DFT results

Crystal  Symmetry  Case  Method  Remark  net magnetization [μB per atom]
CrVO4-type iron orthovanadate  -  +2.25% shear strain between [001] and [010]  r2SCAN  not the ground state  0.83
tetragonal CoSi2TiZr  I-4m2  -  LDA  -  0.00
NbFeBi  F-43m  on the lattice of NbFeSb  BLYP  -  0.00
tetragonal Co3Fe2Ni3  P-4m2  +1.5% biaxial strain in the (001) plane  PBEsol  -  1.49